Calculated properties

| compound | case | functional | remark | result |
|---|---|---|---|---|
| slab model of the orthorhombic Pca21 ZrO2 (011) surface (free-standing, 4 cation layers) | polar c axis, OH⁻ groups added to the positive face and H⁺ ions to the negative face, 1 of each per 38 Å² surface cell | one-shot HSE06 on r2SCAN+rVV10 orbitals and geometries | not checked against measurements; rough, as the bare film leaves this phase | H2O uptake energy of the bare film, normalised to the number of charge pairs placed on its faces (negative if favourable) -0.595 eV |
| a free-standing (001) film of 6 cation layers cut from polar orthorhombic (Pca21) Hf0.5Zr0.5O2 | polar axis c, Hf and Zr in alternate planes, with 1 × (OH⁻ added on the positive face and H⁺ added on the negative face) per 26 Å² cell | r2SCAN+rVV10 | not checked against measurements; rough, as the bare film leaves this phase | H2O uptake energy of the bare film, normalised to the number of charge pairs placed on its faces (negative if favourable) -1.454 eV |
| slab model of the orthorhombic Pca21 HfO2 (001) surface (free-standing, 2 cation layers) | polar axis [001], substitutions of 2 F for one O, 2 per side per 26 Å², surfaces named by the polarization before relaxation | one-shot HSE06 on r2SCAN+rVV10 orbitals and geometries | not checked against measurements; the film left that phase as it relaxed, and what it became depends on the search; rough, as the bare film leaves this phase | reaction energy relative to the bare film per O replaced by 2 F, consuming HF and releasing H2O (negative if favorable) -2.218 eV |